Computed values

Crystal  System  Method  Remark  Segregation energy from a substitutional site in bulk Cu (negative if bound) [eV]
Mg at the Σ9 (111)/(-1-15)[1-10] asymmetric tilt grain boundary in fcc Cu  substituting on the most open Cu site, one solute atom per 1.00 nm²  DFT-r2SCAN  this method missed its lab check  -0.47